With HSE, we obtain for the (001) surface of CoTeO3 (space group Pnma) (7.9 Å film) (remark: not the ground state) a computed band gap of 3.6 eV.
With WC, we obtain for CrIn₂O₆Sc (space group R3, no. 146) a net magnetic moment of 0.3 μB per atom.
With r²SCAN, we obtain for a (110)-oriented surface of AgCa₂N (space group Cmcm, no. 63) (10.4 Å slab) an electron affinity of 2.5 eV.
Calculations on AlGaNi₈Sb₂Zr₄ (space group C2/m, no. 12) with PBEsol+DMFT yield a largest lasting moment of a d shell in the paramagnet of 0.068 μB, a largest instantaneous moment of a d shell of 1.027 μB and a mass enhancement of the quasiparticles of 1.181.
Calculations on Nb5W3 (space group Cmmm) with r²SCAN yield a volume of 17 Å³ per atom.
Calculations on a neutral Mo monovacancy in Mo₂V (space group I4/mmm, no. 139) (supercell size: 27 atoms) with DFT-LDA yield a density of states within about 0.4 eV of the Fermi level of 0.771 states/eV per atom.
With GGA-PBEsol, we obtain for substitutional Cl on the O site (site 3 of 3) in LaO₂ (space group P-1, no. 2) (1/18 substitution) a density of states within about 0.4 eV of the Fermi level of 0.570 states/eV per atom.
Calculations on Ge₃NiPt₅ (space group Cm, no. 8) with r²SCAN yield a lattice constant a of 6.523 Å, a lattice constant b of 11.52 Å and a lattice constant c of 3.576 Å.
With DFT-LDA, we obtain for the (001) surface of Nb4SnSe8 (space group F-43m) (15.8 Å film) (remark: doubtful: it includes the strain energy of another functional's geometry) a surface energy of 0.5 J/m².
With HSE, we obtain for BaLa₄O₉Sr₂ (space group R3, no. 146) a volume of 19 Å³ per atom.
With GGA-PBEsol, we obtain for AlPt₂Ti (space group P4/mmm, no. 123) a bulk modulus of 211 GPa.
Calculations on MoNbTa₂W₆ (space group Amm2, no. 38) with r²SCAN+SOC yield a formation energy of -0.1 eV per atom.
With DFT-LDA, we obtain for a (010)-oriented surface of GaIn₂Sb₃ (space group Imm2, no. 44) (13.5 Å slab) (remark: doubtful: it includes the strain energy of another functional's geometry) a surface energy of 0.6 J/m².
With TPSS, we obtain for neutral antisite Ru on the P sublattice in P₂Ru₃ (space group P-3m1, no. 164) (supercell size: 30 atoms) a density of states within about 0.4 eV of the Fermi level of 0.580 states/eV per atom.
Calculations on Ca₄HfN₈Nb₃ (space group R-3m, no. 166) with GGA-PBEsol yield a bulk modulus of 200 GPa.
With r²SCAN+D4+SOC, we obtain for substitutional Cu on the Hg site (next to 2 Se and 2 Te) in Hg₃MgSe₂Te₂ (space group Pmm2, no. 25) (1/12 substitution) (remark: doubtful: it includes the strain energy of another functional's geometry) a substitution energy of 0.5 eV.